Computed values

Within DFT-r2SCAN, CuTmO₃ (space group No. 161) (remark: 4f moments left out) is found to have a magnetic moment of 0.00 μB/atom.